crystal; space group; functional; remark; ΔHf [eV per atom]
YSc₂AlN₄; Pmmm; r²SCAN; doubtful: it includes the strain energy of another functional's geometry; -1.8